First-principles data

- Nb₃SnS₆ (No. 193), hole carriers: r2SCAN with spin–orbit coupling (remark: The undoped crystal's own electrons and holes change the coefficient by 10 μV/K or more up to 10²¹ per cm³ at 300 K, up to 10²¹ at 600 K and up to 10²¹ at 900 K, and the second set's often at heavier doping and lower temperature too. Those values hang on the overlap, and on giving electrons and holes the same relaxation time. r2SCAN can close a real gap. HSE06 gives these bands no gap) (PF/τ)_max (300 K) 2.0 ×10¹⁰ W/(m K² s), (PF/τ)_max (600 K) 7.7 ×10¹⁰ W/(m K² s), (PF/τ)_max (900 K) 15 ×10¹⁰ W/(m K² s)
- α-Al₂O₃ (No. 167), hole carriers: HSE06 with spin–orbit coupling (PF/τ)_max (300 K) 24 ×10¹⁰ W/(m K² s), (PF/τ)_max (600 K) 49 ×10¹⁰ W/(m K² s), (PF/τ)_max (900 K) 63 ×10¹⁰ W/(m K² s)
- LuOBr (No. 129), conduction electrons: r2SCAN with spin–orbit coupling (PF/τ)_max (300 K) 7.4 ×10¹⁰ W/(m K² s), (PF/τ)_max (600 K) 23 ×10¹⁰ W/(m K² s), (PF/τ)_max (900 K) 43 ×10¹⁰ W/(m K² s)
- LiHF2 (R-3m), holes: r2SCAN with spin–orbit coupling (remark: The holes are so heavy that they may hop rather than move in bands, which the calculation assumes) (PF/τ)_max (300 K) 29 ×10¹⁰ W/(m K² s), (PF/τ)_max (600 K) 55 ×10¹⁰ W/(m K² s), (PF/τ)_max (900 K) 66 ×10¹⁰ W/(m K² s)
- cotunnite (PbCl₂) (No. 62), conduction electrons: r2SCAN with spin–orbit coupling (PF/τ)_max (300 K) 11 ×10¹⁰ W/(m K² s), (PF/τ)_max (600 K) 24 ×10¹⁰ W/(m K² s), (PF/τ)_max (900 K) 33 ×10¹⁰ W/(m K² s)
- weberite-type La3TaO7 (Cmcm), electrons: HSE06 with spin–orbit coupling (PF/τ)_max (300 K) 11 ×10¹⁰ W/(m K² s), (PF/τ)_max (600 K) 19 ×10¹⁰ W/(m K² s), (PF/τ)_max (900 K) 26 ×10¹⁰ W/(m K² s)
- BaSr2Sb2 (P-3m1), holes: HSE06 with spin–orbit coupling (PF/τ)_max (300 K) 7.9 ×10¹⁰ W/(m K² s), (PF/τ)_max (600 K) 17 ×10¹⁰ W/(m K² s), (PF/τ)_max (900 K) 23 ×10¹⁰ W/(m K² s)
- SnW2O8 (P2/c), electrons: r2SCAN with spin–orbit coupling (S²σ/τ)_max at T = 300 K subject to abs(S) ≥ 100 μV/K 4.2 ×10¹⁰ W/(m K² s)